Crystal & System & Functional & W-O distance (bond to the leaving group) [Å] & Magnitude of the imaginary frequency [cm-1] \\
\hline
the third transition state in the aqueous cleavage of the W-O bond of WO2(OH)-OWO2OH (a cluster model of WO3) by HF2⁻ & 4 further explicit waters, etchant at 1 mol/L, a path on which the metal first binds the new group; at this point: H transfer & B3LYP-D4/C-PCM & 2.319 & 256 \\